HSE06@PBE predicts that Ga8Se7S in P3m1 has a calculated energy band gap of 1.53 eV.

LDA gives HfZr2VS8 in P3m1 a net magnetization of 0.09 Bohr magnetons per atom.